## orthorhombic TiNbAsSe (110) in Pmc21
GGA-PBEsol results
work function: 4.4 eV